Computed values

crystal & method & remark & result \\
\hline
La$_{2}$Zr$_{2}$O$_{7}$ (110) [Fd$\bar{3}$m] on a RbI (110) [Fm$\bar{3}$m] substrate & r2SCAN+rVV10 & - & interface separation energy 0.404 J/m2; smallest cross-interface atomic separation 2.93 Å; interfacial dipole energy 0.242 eV \\
AgAlSe$_{2}$ (101) [I$\bar{4}$2d] on a MoSe$_{2}$ (0001) [P6$_{3}$/mmc] substrate & r2SCAN+rVV10 & - & interface separation energy 0.272 J/m2; smallest cross-interface atomic separation 2.98 Å; interfacial dipole energy 0.186 eV \\
Os (0001) bonded to Y$_{2}$SiO$_{5}$ (001) & r2SCAN+rVV10 & this method failed a lab check: a work of adhesion's change between two substrates & work of interfacial separation per unit area 1.08 J/m2; work of adhesion (limited to the metal's work of cohesion) 1.08 J/m2; contact angle (CA) 135 deg \\
Ra (110) [Im$\bar{3}$m] on a PdGe (111) [Pnma] substrate & r2SCAN+rVV10 & - & interface separation energy 1.85 J/m2; smallest cross-interface atomic separation 2.86 Å; ΔΦ (Ra relative to PdGe) -2.21 eV \\
Fm-3m SnTe(110) on Ia-3 Y2O3(110) & r2SCAN+rVV10 & - & interface separation energy 0.815 J/m2; smallest cross-interface atomic separation 2.10 Å; interfacial dipole energy 2.10 eV \\
Cmcm ZrSi(010) on P63mc InN(11-20) & r2SCAN+rVV10 & this method failed a lab check: work of separation & interface separation energy 2.03 J/m2 \\
Fm-3m Yb(110) on F-43m ZnS(110) & r2SCAN+rVV10 & this method failed a lab check: work of separation & interface separation energy 2.02 J/m2 \\
AgInTe$_{2}$ (110) [I$\bar{4}$2d] on a BN (110) [F$\bar{4}$3m] substrate & r2SCAN+rVV10 & - & interface separation energy 0.260 J/m2; smallest cross-interface atomic separation 3.09 Å; interfacial dipole energy -0.265 eV \\